Calculated properties

PBE predicts that NbSeCl3 (P2/c) has a calculated band gap of 0.9 eV.
HSE06 predicts that SrCa₂SnS₄ (No. 8) has a calculated band gap of 1.1 eV.
HSEsol predicts that Mg2SiC2 (Ibam) has a calculated band gap of 2.3 eV.
HSE06 predicts that nitrogen dioxide (NO₂) (No. 160) has a calculated band gap of 2.3 eV.
r2SCAN+U gives lithium chromium titanate (LiCrTiO₄) (No. 74) a calculated band gap of 2.3 eV.
HSE06 gives KTlRuCl4 (I4mm) a calculated band gap of 1.4 eV.
PBE predicts that PbAs₂S₄ (No. 1) has a calculated band gap of 1.4 eV.
r²SCAN predicts that Ni2HgBi2Sb (P63/mmc) (no spin) has a calculated band gap of 0.0 eV.
HSE06 predicts that Na₅Zr₂F₁₃ (No. 12) has a calculated band gap of 8.6 eV.
HSE06 gives Al₂Si₅O₁₃ (No. 5) a calculated band gap of 6.2 eV.
HSEsol gives NaBaP (No. 194) a calculated band gap of 1.2 eV.
r²SCAN gives V₅B₁₀C₂ (No. 38) a calculated band gap of 0.0 eV.
r²SCAN gives VRe₂Mn (No. 225) a calculated band gap of 0.0 eV.
HSE06 gives NbO₂I (No. 62) a calculated band gap of 1.8 eV.
r2SCAN+rVV10 gives sodium zinc antimonide (NaZnSb) (No. 129) a calculated band gap of 0.0 eV.
r2SCAN+rVV10 gives FeTh₂S₅ (No. 15) a calculated band gap of 0.9 eV.